First-principles data

half-Heusler NbCoGe by r2SCAN meta-GGA → hydrostatic piezoelectric coefficient dh 0.0 pC/N, highest piezoelectric charge constant in shear 5.0 pC/N, highest piezoelectric coupling k² for thickness-shear vibration 1.0 %
wurtzite MgTe by r2SCAN+rVV10 → hydrostatic piezoelectric coefficient dh 0.1 pC/N, minimum principal converse piezoelectric coefficient d with the field along the polar axis -3.6 pC/N, highest piezoelectric charge constant in shear 10.7 pC/N, highest piezoelectric coupling k² for thickness-shear vibration 2.7 %